In in place of one Co atom 3.8 Å below the Si-terminated CoSi2(111) surface was studied in RPBE on rescaled rev-vdW-DF2 geometries (remark: the same calculation in rev-vdW-DF2 missed its lab check on pure metals; the thin clean slab is slightly more stable with its upper planes slid; metastable, as a structure with a displaced host atom lies lower), where its In-for-Co substitutional energy with μ(In) = E(InH3, gas) − (3/2)E(H2, gas) and μ(Co) = E(FM bulk Co) per atom equals 2.29 eV.
Within r2SCAN, the Σ53 (6-41)[11-2] symmetric tilt grain boundary in bcc Ta (remark: may depend on the cell's size) is found to have a r_max of interstitial sites (site centre to nearest nucleus) of 2.17 Å.
Within r2SCAN with semicore states, an O atom (bonded to 2 In and 1 Ga at 1.86 to 2.08 Å) in a-In–Ga–Zn–O with cation ratio In:Ga:Zn = 2:1:2 (defect-free, quenched sample 2) (remark: such values missed their lab check; a learned potential made the glass) is found to have a NQCC C_Q for ¹⁷O of 5.98 MHz.
Within r2SCAN+rVV10, Sc-doped wurtzite ZnO with Sc on 4.17% of cation sites and charge-compensating vacancies on 2.08% of cation sites (stress-free, one quasi-random Zn45Sc2O48 cell) is found to have an effective coordination number of zinc of 4.0, a mean bond length around Zn of 1.967 Å, an effective coordination number of scandium of 3.9, a mean bond length around Sc of 1.996 Å, an effective coordination number of oxygen of 3.9 and a mean bond length around O of 1.968 Å.
the aqueous cleavage of the Si-N bond of SiH(NH2)2-NHSiH3 (a cluster model of hydrogen-rich nitride or polysilazane) by F⁻ (3 further explicit waters, etchant at 1 mol/L, associative path) was studied in LC-ωPBE-D3(BJ)/SMD//B3LYP-D4 (remark: this method missed its lab check; ωB97M-V's Si-N barriers are far below those from measured etch rates), where its maximum Gibbs energy rise from the reactants or any minimum to a later transition state at 25 °C equals 78.0 kJ/mol and its log10 of the pseudo-first-order Eyring rate constant per bond in s⁻¹ at 25 °C and 1 mol/L etchant equals -0.9.
An O atom (bonded to 1 In, 2 Ga and 1 Zn; 2.53 Å from the defect) at an O vacancy (charge 0; the missing O was bonded to 1 In, 1 Ga and 2 Zn; nearest metals Ga at 1.5 Å, In at 1.9 Å, Zn at 2.4 Å, Zn at 2.5 Å and Zn at 3.6 Å) in underdense amorphous InGaZnO4 of density 5.24 g/cm³ was studied in HSE06 on r2SCAN geometries (remark: such values missed their lab check; a learned potential made the glass), where its NQCC C_Q for ¹⁷O equals -3.67 MHz.
Within transition-state theory on rev-vdW-DF2//r2SCAN+rVV10, the reaction HfCp2Cl2 → Hf(C5H5)Cl2* + C5H5* (with further changes of bonds; HfCp2Cl2 = dichlorobis(cyclopentadienyl)hafnium) on bare C54 TiSi2(001) surface (1.57 nm² cell, gas at 10 Pa) (remark: this method missed its lab check on sticking probabilities; a higher saddle may lie on the way; other bonds change too; the adsorbed molecule has a nearly broken bond; the saddle may be that of another motion; the slab has a lower form) is found to have a log10 of the surface reaction rate constant relative to the adsorbed state, k in s⁻¹, T = 250 °C of 12.9.
Within rev-vdW-DF2//r2SCAN+rVV10, the reaction [C5H7O2]* + TiCl4 → Cl* + [C5H7O2]TiCl3* at a full inhibitor layer of acetylacetone (enol) (bound by Hacac → C5H7O2* + ½ H2; 3.4 per nm²), less one molecule per cell, on pristine TiN(100) (1.78 nm² cell) (remark: not checked against measurements; from a constrained structure, not a true saddle; the adsorbed precursor is ionized, so this holds only at about one per cell) is found to have a barrier height measured from the adsorbed state of 0.37 eV.